Calculated properties

initially bare Ru(0001), after adsorbing 23.8 O per nm², removal of one surface atom as RuO(g), 0.76 nm² cell
functional: r2SCAN+rVV10
remark: not checked against measurements; a rebuilt layer, which a real surface needn't reach; an upper bound; r2SCAN+rVV10's magnetism here may be an artefact
energy cost of removal at the easiest site found, with any ligands abstracted from the surface: 6.02 eV

substitution of CH₃S⁻ for H₂O in aqueous [In(H₂O)₆]³⁺ to form [In(CH₃S)(H₂O)₅]²⁺, ligand, in any protonation state: methanethiolate
functional: DLPNO-CCSD(T)/CBS//B3LYP-D4 plus ωB97M-V/SMD solvation with no outer waters
remark: the same calculation in ωB97M-V/SMD missed its lab check; the method's mean absolute error on like measurements is 9.5 log units
binding constant expressed as log10 K at 25 °C: 26.1

the aqueous equilibrium [Zr(H3SiO4)(OH)3(H2O)2] ⇌ [Zr(H3SiO4)(OH)4(H2O)]⁻ + H⁺, ligand, in any protonation state: silicate
functional: r2SCAN-D4/SMD//B3LYP-D4 with no outer waters and a literature proton hydration energy
remark: the same calculation in ωB97M-V/SMD missed its lab check; the method's mean absolute error on like measurements is 4.0 log units
pKa value at 25 °C: 8.7

baddeleyite-type HfO₂, P_{O}, charge +2, spin 1/2, on the O site with 3 Hf at a mean 2.08 Å, about C1 symmetry, nucleus: Hf with 6 O at 2.03 to 2.27 Å and 1 P at 2.82 Å, 2.82 Å from the atom with the most spin
functional: r2SCAN on HSE06 geometries
remark: this charge is never the stable one; the isotropic part lacks core polarization
¹⁷⁷Hf isotropic hyperfine parameter a_iso: 52.6 MHz
¹⁷⁷Hf anisotropic hyperfine parameter b (A∥ = a + 2b): 8.20 MHz

corundum (Al₂O₃), C_{Al}, charge -1, atom: Al with 6 O at 1.87 to 2.18 Å and 1 C at 2.10 Å, 2.1 Å from the defect
functional: HSE06 ΔSCF on r2SCAN geometries
remark: such values missed their lab check, which had only other elements
ΔEB(Al 2p) relative to the perfect crystal: -0.38 eV

cyclic CH(Si)CHCHCHCH adsorbed on the Si-terminated HfSi(210) surface (lattice parameters b < c < a)
functional: rev-vdW-DF2
nearest-neighbour distance from adsorbate Si to surface Si: 2.44 Å
shortest Si-Hf distance (adsorbate Si, surface Hf): 2.63 Å
shortest C-Hf distance (adsorbate C, surface Hf): 2.64 Å
intramolecular Si–C bond length of the adsorbed species: 2.01 Å
longest intra-adsorbate C-C bond length: 1.47 Å

gaseous Mo(NtBu)2(Me-amd)2, Me-amd: N,N'-dimethylacetamidinato
functional: PBE0-D3(BJ)
μ: 1.95 D
HOMO eigenvalue: -5.40 eV
calculated ε_LUMO − ε_HOMO: 5.00 eV
zero-point energy (ZPE): 1352.9 kJ/mol
S°_298: 832 J/(mol K)
harmonic frequency of the strongest IR band: 1272 cm^-1

gas-phase ion-pair formation e⁻ + IMe → C4H5N2⁻ (SMILES C[N+]1=[C-][N]C=C1) + CH3⁺ + e⁻, parent molecule: 1,3-dimethylimidazol-2-ylidene
functional: PBE0-D3(BJ)//ωB97X-D3(BJ)
remark: not checked against measurements
0 K thermochemical limit for the reaction: 11.54 eV

aqueous conversion of [VOCl(OH)(H2O)2] (distorted trigonal bipyramidal, doublet) to [VOCl(OH)(H2O)3] (octahedral, doublet), balancing H2O in the liquid state
functional: r2SCAN-D4/SMD//B3LYP-D4 with no outer waters
remark: not checked against measurements
standard free energy change ΔG° at 25 °C: 13.0 kJ/mol

amorphous InGaZnO₄ generated with a cooling rate of 3 K/ps, Zn atom (bonded to 4 O; 2.99 Å from the defect) at an O vacancy (charge +2; the missing O was bonded to 1 In, 1 Ga and 2 Zn; nearest metals Zn at 2.1 Å, Zn at 2.3 Å, In at 2.5 Å, Zn at 3.0 Å and Ga at 3.1 Å)
functional: r2SCAN meta-GGA
remark: such values missed their lab check; a learned potential made the glass; includes a lasting rearrangement of the glass
C_Q (e²qQ/h) of ⁶⁷Zn: -19.0 MHz
asymmetry parameter η of the electric field gradient tensor: 0.12

conversion of surface-bound Me-amd and CH₃OH into surface-bound HMe-amd and CH₃O on iridium (111), HMe-amd: N,N'-dimethylacetamidine, Me-amd: N,N'-dimethylacetamidinate
functional: rev-vdW-DF2
remark: this method missed its lab check
reaction barrier referenced to the separately adsorbed reactants: 0.34 eV

gas-phase dissociative ionization e⁻ + SiI(OMe) → SiI + OCH3⁺ (rearranged) + 2 e⁻
functional: PBE0-D3(BJ)//ωB97X-D3(BJ)
remark: not checked against measurements
0 K thermochemical limit for the reaction: 11.79 eV

gaseous TiCl(OH), name: chloro(hydroxo)titanium
functional: binary-encounter-Bethe (BEB) theory on Hartree-Fock orbitals with an ωB97M-V threshold
remark: not checked against measurements; Hartree-Fock's electronic state may differ from DFT's
σ_max (total electron-impact ionization): 8.63 Å²
electron energy E_max at peak ionization cross section: 76 eV

bare Mo(110) surface, surface Mo atom (bonded to 10 Mo, and to O of the adsorbate; 0.1 Å above the adsorbate-free surface's top heavy atom; one of 2 alike) beside the adsorbed product of the step MoO2Cl* → MoO2* + Cl* (earlier: MoO2Cl2 dissociates at its bond to Cl), adsorption density 0.89 nm⁻²
functional: r2SCAN ΔSCF on r2SCAN+rVV10 geometries
remark: its lab check passed, but had no case like this; the product may have lower forms
Mo 3d5/2 BE (vs. EF, one-point calibration to experiment): 227.94 eV
molybdenum 3d5/2 core-electron binding energy shift (ΔCEBE) from the same level in the substrate: 0.04 eV
initial-state contribution to the substrate-referenced molybdenum 3d5/2 binding-energy shift: 0.20 eV
final-state contribution to the Mo 3d5/2 core-level shift relative to the substrate peak: -0.16 eV

reaction TiBr4* + H* → TiBr3* + HBr* on Si/Ti-terminated C54-TiSi2(131) (axes a < b < c)
functional: harmonic transition-state theory on rev-vdW-DF2
remark: this method missed its lab check on barriers; probably too high; only an estimate, as no saddle converged
log10 of the forward rate coefficient in s⁻¹ per surface site at 200 °C, for unit coverages of the reactants: 0.8
log10 of the forward rate coefficient in s⁻¹ per surface site at 300 °C, for unit coverages of the reactants: 3.2
log10 of the forward rate coefficient in s⁻¹ per surface site at 400 °C, for unit coverages of the reactants: 5.0
log₁₀(k_−1/s⁻¹), reverse step, per site with θ = 1 for each reacting adsorbate, T = 300 °C: 13.1

the gas-phase dissociative electron attachment e⁻ + HBr → Br + H⁻
functional: PBE0-D3(BJ)//ωB97X-D3(BJ)
remark: not checked against measurements
0 K thermochemical limit for the reaction: 3.03 eV

amorphous indium gallium zinc oxide (In:Ga:Zn = 5:1:3 in atomic ratio) with interstitial hydrogen, Fermi energy at EC, chemical potential set by ½H₂
functional: r2SCAN meta-GGA
remark: a learned potential made the glass; not checked against measurements
standard deviation over samples of the formation energy at the most stable site, charge +1: 0.17 eV
between-sample standard deviation of the formation energy at the energetically most favorable site for charge -1, with the -1 state restricted to the hydride: 0.35 eV

substitutional Ge at a site 4.6 Å below the Ta(110) surface
functional: rev-vdW-DF2
height of Ge relative to the top atomic plane of the clean surface: -4.58 Å
Ge offset from the lattice site: 0.01 Å
Ge–Ta NN distance: 2.86 Å
AIM atomic charge q_Ge: -0.90 e
maximum atomic displacement d_max in the host: 0.05 Å

reaction Ru(acac)2(CO)2(g) + Al(CH3)3(g) → RuAl(s) + 1/2 CH3CHCHC(CH3)O(g) + 3 CH3CCH(g) + 3/2 HCHO(g) + 2 CO(g) + 2 H2O(g), acac: acetylacetonate
functional: r2SCAN+rVV10//rev-vdW-DF2
remark: this method missed its lab check, putting depositions too far uphill
electronic contribution to the reaction energy: 9.25 eV
free energy of reaction, ΔGr, at 200 °C and a partial pressure of 1 bar for each gas: 3.63 eV
free energy of reaction, ΔGr, at 300 °C and a partial pressure of 1 bar for each gas: 2.57 eV
free energy of reaction, ΔGr, at 400 °C and a partial pressure of 1 bar for each gas: 1.52 eV

gas-phase dissociative ionization e⁻ + SH(OMe) → S(OMe) + H⁺ + 2 e⁻
functional: CCSD(T)//ωB97X-D3(BJ)
remark: not checked against measurements
0 K thermochemical limit for the reaction: 16.86 eV

zircon-type HfSiO₄, Fᵢ diffusion, path: the lowest for long-range travel along one line, charge +1
functional: HSE06 hybrid DFT
remark: a rival form or path lies close; not checked against measurements
migration volume ΔVm = ∂Em/∂P: -5.1 Å^3
strain derivative of the migration barrier for biaxial strain in the (001) plane (tensile positive): 51 meV/%
minimum strain derivative of the migration barrier over orientations, uniaxial stress along [100] (tensile strain positive): -36 meV/%
upper limit over orientations of the slope of hopping barrier versus tensile strain, uniaxial loading along [100]: 84 meV/%

bare W(110), reaction Hf(NMe2)4 → C8H23HfN4* + H* (by C-H scission; Hf(NMe2)4 = tetrakis(dimethylamido)hafnium) at a full inhibitor layer of C6H6 (bound by C6H6 → C6H5* + ½ H2; 2.7 per nm²), less one molecule per cell,, 1.48 nm² cell, gas at 10 Pa
functional: transition-state theory on r2SCAN+rVV10
remark: not checked against measurements; assumes that the H is carried off; with estimated vibrations
log10(net TOF / s⁻¹) at 150 °C, without competing reactions: 2.8
log10(net TOF / s⁻¹) at 250 °C, without competing reactions: 1.0
log10(net TOF / s⁻¹) at 350 °C, without competing reactions: -0.2

isolated neutral Ca–Mn atom pair, head-on approach along the lowest potential curve found, at the stated c.m. energy
functional: scalar-relativistic PBE0
remark: not checked against measurements
r_min at 1000 eV: 0.4935 Å
r_min at 3000 eV: 0.3301 Å

wurtzite GaN with Ca on 25% of the cation sites and Si on 25% of the cation sites, stress-free, one quasi-random Ga24Ca12Si12N48 cell
functional: DFT (PBEsol)
remark: not checked against measurements
lattice parameter a: 3.281 Å
lattice parameter c: 5.180 Å

amorphous oxide of In and Ga in the atomic ratio 1:2, Ga atom (bonded to 5 O; to 6 O without the defect; 3.71 Å from the defect) at an O vacancy (charge 0; the missing O was bonded to 1 In and 2 Ga; nearest metals Ga at 1.4 Å, Ga at 2.0 Å, In at 2.1 Å, Ga at 3.4 Å and Ga at 3.4 Å)
functional: LAK on r2SCAN geometries
remark: such values missed their lab check; a learned potential made the glass; the sign means little, as η is near 1
⁷¹Ga quadrupole coupling C_Q (eQV_zz/h): 15.9 MHz

Σ41 (540)[001] symmetric tilt grain boundary in CsCl-type IrAl
functional: r2SCAN meta-GGA
remark: not checked against measurements; a lower structure may exist
grain boundary energy per unit area: 1.274 J m⁻²
V_exc per unit area: 0.34 Å

4H-SiC (space group P63mc), As on C's site, 4H polytype, hexagonal (h) C site, charge +1, no free-carrier scattering, 1e20 defects/cm³, 300 K, relaxation-time approximation
functional: PBEsol (partly with r2SCAN force constants) + T-matrix and Boltzmann transport
remark: the same calculation in r2SCAN missed its lab check on dopants that give free carriers; the defect's scattering is probably a little low
50% accumulation frequency of the lattice thermal conductivity: 2.6 THz
MFP at the 50% point of the phonon thermal conductivity accumulation function: 1500 nm

GaN (gallium nitride), Ga_{N}, charge +3, spin 1/2, about Cs symmetry, nucleus: N with 4 Ga at 1.93 to 1.96 Å, 2.91 Å from the atom with the most spin, mean of 2 alike
functional: HSE06 hybrid DFT
remark: this charge is never the stable one
¹⁴N isotropic hyperfine coupling constant: 25.4 MHz
¹⁴N anisotropic hyperfine constant b (A∥ = a + 2b): 4.89 MHz
e²Qq/h (¹⁴N): 0.46 MHz
ηQ: 0.48
Voronoi spin population of the atom: 0.097 electrons
local s-channel spin population (PAW-sphere projection): 0.009 electrons

amorphous SiO₂ surface with an OH density of 4.1 nm⁻², reaction O-H* + O-AlCl2* → (O)2AlCl* + HCl (later ligand exchange; following O-H* + AlCl3 → O-AlCl2* + HCl; the grafted Al is bonded to one O and one OH of the surface), 1.45 nm² slab cell
functional: RPBE//r2SCAN+rVV10
remark: not checked against measurements; one patch of a glass that a learned potential made; other bonds change too
reaction energy to the separated products: 1.41 eV
ΔEr to the adsorbed product state, prior to desorption: 0.93 eV
desorption energy of the gaseous product: 0.48 eV

2×1-reconstructed Si(100) slab with both atoms of every dimer singly Cl-terminated, C atom (bonded to H, C and N; one of 2 alike) of intact adsorbed imidazole, adsorption density 0.85 nm⁻²
functional: r2SCAN on r2SCAN+rVV10 geometries
remark: a bond of the surface opens
ground-state Bader charge of C: 0.35 e
range of initial-state C 1s core-level shifts among like atoms (max − min): 0.18 eV

the reaction Al(CH3CH(CH3)O)Cl* → AlCl* + CH3CH(CH3)O* on Al-terminated γ-TiAl(110)
functional: r2SCAN+rVV10//rev-vdW-DF2
remark: the same calculation in rev-vdW-DF2 missed its lab check; the slab's lower magnetic state isn't used
activation energy from the adsorbed reactant: 0.74 eV

formation of the Co(CO)₃⁺/I⁻ ion pair in electron collisions with free CoI(CO)₃ molecules
functional: PBE0-D3(BJ)//ωB97X-D3(BJ)
remark: not checked against measurements; a ground state's spin is unsure
0 K thermochemical limit for the reaction: 6.67 eV